Task: estimate the r2SCAN, of the electrons alone, at long wavelengths result for In2AlN3 (P63mc).
Answer: birefringence 0.028 and refractive index 2.536

Task: estimate the r2SCAN+rVV10 result for PbSi3Te4 (Pm-3m).
Answer: net moment 0.00 μB per atom

Task: estimate the the Wannier-Mott model (on r2SCAN's masses and permittivity) result for In2 O5 Ti1 (Pnma) (remark: by the Wannier-Mott model).
Answer: calculated binding energy of the exciton that the optical gap counts 0.16 eV

Q: What does DFT-r2SCAN give for Ag3 Ba4 Li1 (Pmm2)?
A: The resistivity at 300 K of a square wire 8 nm wide in r2SCAN, with any correction for spin-orbit coupling is 51.4 μΩ cm, the Drude lifetime of the electrons at 300 K in r2SCAN, with any correction for spin-orbit coupling is 10.8 fs, the phonon-limited resistivity at 77 K by Ziman's formula in r2SCAN, with any correction for spin-orbit coupling is 12.02 μΩ cm, the plasma energy in r2SCAN, with any correction for spin-orbit coupling is 2.91 eV, the rise of the phonon-limited resistivity with temperature at 300 K in r2SCAN, with any correction for spin-orbit coupling is 0.342 % per K and the ratio of the highest to the lowest resistivity by direction in r2SCAN, with any correction for spin-orbit coupling is 2.61.

Q: What does a fit to the RPA's screening (on r2SCAN's bands) give for Br2 Ca6 I1 N3 (P-3m1)?
A: The inverse range of the screening is 1.28 Å⁻¹.

Task: estimate the DFT-r2SCAN result for Cs2CrO4 (Pnma).
Answer: shear modulus 12 GPa and Young's modulus 31 GPa

Task: estimate the DFT-r2SCAN result for Ga1 N1 O2 Zn2 (Cmc2₁).
Answer: lattice thermal conductivity in its best direction at 300 K by the Boltzmann equation in r2SCAN 40.20 W/(m K)

Q: What does Boltzmann equation in r2SCAN+U+rVV10 give for Mg2VBr6 (C2/m)?
A: The share of the lattice thermal conductivity that is tunnelling between modes at 300 K by the Boltzmann equation in r2SCAN+U is 3.00 %, the ratio of the lattice thermal conductivity in r2SCAN+U with dispersion forces at 300 K in the best direction to that in the worst is 8 and the mean width of the phonons, as a share of their frequency, in r2SCAN+U with dispersion forces at 300 K is 2.0 %.

Q: What does DFT-r2SCAN give for the Ba1 N2 Zr1(001) surface (P4/nmm)?
A: The ionization potential is 2.21 eV.

Q: What does DFT-r2SCAN give for Cd1 Ge1 Li2 S4 (Pmn2₁) (temperature: 300)?
A: The lattice thermal conductivity along c at 300 K by the Boltzmann equation in r2SCAN is 5.03 W/(m K).

Task: estimate the DFT-r2SCAN result for the (100) surface of HoCoSi2 (Cmcm) (no spin).
Answer: surface energy 1.81 J/m²

Task: estimate the r2SCAN+rVV10 result for S1 Sb2 Se2 (Pnma).
Answer: energy of formation -0.29 eV per atom